At the ωB97M-V/SMD//B3LYP-D4 with 12 explicit outer waters level, the monocation [Ba(C<sub>6</sub>H<sub>5</sub>O<sub>2</sub>)(H<sub>2</sub>O)<sub>8</sub>]⁺ in water solution (capped square antiprismatic, singlet, ligand bound by 1 phenolic O, protonated at phenolic O; ligand, in any protonation state: catecholate) shows a total intrinsic atomic orbital charge on the outer waters of 0.22 e.
According to r²SCAN+rVV10, a surface Si atom (bonded to 3 O and F, and to N of the adsorbate; 1.1 Å below the adsorbate-free surface's top heavy atom) beside intact adsorbed Hf(NEtMe)4 on low-cristobalite SiO<sub>2</sub>(101) with surface fluorine at an areal density of 4.9 nm⁻² (coverage 0.61 per nm²) has a shortest bond length Si-O of 1.63 Å, a longest bond length Si-O of 1.69 Å, a bond length Si-F of 1.79 Å and a bond length Si-N (to the adsorbate) of 1.87 Å.
According to r²SCAN+rVV10, the ligand transfer F* + SiCl4 → Cl* + SiFCl3, which hands Cl to a top Hf atom (originally bonded to 6 F; already with 2 Cl in place of as many F) on HfF<sub>4</sub>(100) (1.52 nm² cell) (remark: other bonds change too) has a zero-point correction to the reaction energy (from the separated reactants to the separated products) of 0.01 eV.
According to HSE06 hybrid DFT, the (Hf<sub>In</sub> + Zn<sub>Ga</sub>) complex in IGZO [P2/m] (Ga and Zn ordered in rows, charge +1, spin 1/2, on the In site with 6 O at a mean 2.19 Å, about Cs symmetry) has a net spin on all the Ga atoms of -0.01 electrons, a net spin on all the Hf atoms of 0.00 electrons, a net spin on all the In atoms of 0.00 electrons, a net spin on all the O atoms of 1.01 electrons and a net spin on all the Zn atoms of 0.00 electrons.
According to r²SCAN+rVV10, the reaction In-O + NH3 → In-NH2 + H-O of one molecule with one In-O bond in amorphous In2O3 (at one 2.21 Å bond picked for a low transition state, with the attacked In bonded to 5 O, and the leaving O to 4 In at angles of 86°, 94° and 146° to the bond, at the transition state) (remark: a learned potential made the glass; other bonds change too) has an imaginary wavenumber with the rest of the glass held still of 241 cm-1, a distance from the attacked In to the leaving O of 3.11 Å, a distance from the attacked In to the molecule's N of 2.19 Å, a distance from the molecule's N to the transferred H of 1.84 Å and a distance from the leaving O to the transferred H of 0.98 Å.
According to r2SCAN meta-GGA, an In atom (bonded to 5 O; 3.57 Å from the defect) at an O vacancy with one H 2.2 Å away (charge -1; as H on metal; the missing O was bonded to 1 Ga and 2 Zn; the metals nearest to the vacant site are In at 1.6 Å, In at 1.8 Å, Ga at 2.5 Å, Zn at 2.6 Å and Zn at 3.2 Å) in amorphous In-Ga-Zn oxide (In:Ga:Zn = 2:1:3) (remark: such values missed their lab check, which had only other elements; a learned potential made the glass; the structure isn't a minimum in HSE06; metals trap two of the electrons, and in HSE06 such forms are almost never as stable as charge +1; includes a lasting rearrangement of the glass) has a quadrupole coupling C_Q of ¹¹⁵In of -263 MHz and a field-gradient asymmetry η of 0.85.
According to r2SCAN meta-GGA, N diffusion along the coincidence interface of Cu(111) with N-terminated WC-type TaN(0001) (matched at 4:3 surface cells, rotated by 30°, TaN strained by -0.6% and -0.6%) (remark: this method missed its lab check; an idealized interface) has an energy of the substitutional N above the most stable state of N there of 0.15 eV and an energy of the interstitial N above the most stable state of N there of 0.00 eV.
At the HSE06 on r²SCAN geometries level, a Zn atom (bonded to 5 O at 2.01 to 2.26 Å) in a-In-Zn-O (cation ratio In:Zn = 1:2) (defect-free, quenched sample 7) (remark: such values missed their lab check; a learned potential made the glass) shows a quadrupole coupling C_Q of ⁶⁷Zn of 15.9 MHz.
According to r²SCAN+rVV10, a single Ag atom adsorbed on the Ir(111) surface at a biaxial tensile strain of 3% (remark: not checked against measurements; the program warned about an electronic state) has a hopping diffusion barrier in the easiest direction of 0.125 eV.
At the RPBE at r²SCAN's lattice level, the (Mg<sub>Hf</sub> + N<sub>O</sub>) complex in hafnia [Pca2<sub>1</sub>] (charge +2, at a 3-fold site of O, C1 symmetry) shows a mean distance from N to 2 O neighbours (for the defect's N) of 1.371 Å.
According to r²SCAN with half a core hole, an O atom (neighbours Ga at 1.84 Å (which has 4 O), Ga at 1.85 Å (4 O), Ga at 2.13 Å (5 O)) in Ga<sub>2</sub>O<sub>3</sub> with an amorphous structure (defect-free, quenched sample 7, 1 eV broadening, energy scale calibrated to ZnO's measured peak) (remark: not checked against measurements; a learned potential made the glass) has a peak cross-section of the O K-edge absorption (1st of 4 peaks) of 1.04 Mb, a peak cross-section of the O K-edge absorption (2nd of 4 peaks) of 1.03 Mb, a peak cross-section of the O K-edge absorption (3rd of 4 peaks) of 0.98 Mb and a peak cross-section of the O K-edge absorption (4th of 4 peaks) of 0.54 Mb.
At the binary-encounter-Bethe (BEB) theory on Hartree-Fock orbitals with an ωB97M-V threshold level, gaseous Se(NH2)(OtBu) (name: amido(tert-butoxo)selenium) (remark: not checked against measurements) shows a total electron-impact ionization cross section at 10 eV of 0.381 Å², a total electron-impact ionization cross section at 12 eV of 0.922 Å², a total electron-impact ionization cross section at 15 eV of 2.37 Å², a total electron-impact ionization cross section at 20 eV of 6.08 Å², a total electron-impact ionization cross section at 30 eV of 11.8 Å² and a total electron-impact ionization cross section at 50 eV of 16.8 Å².